Computed values

Formula	Space group	Functional	Scattering efficiency of the strongest Raman line above 50 cm⁻¹ [10⁻⁹ per cm and steradian]	Scattering efficiency of all the Raman lines above 50 cm⁻¹, longitudinal ones aside [10⁻⁹ per cm and steradian]	Share of the strongest Raman line in the spectrum's area [%]	Highest vibration at Γ, without the longitudinal shift [cm⁻¹]
LiCd2GaS4	I-42m	r²SCAN	284.9	657.7	43	341
Ba4HfO6	R-3c	r²SCAN	33.1	120.2	28	583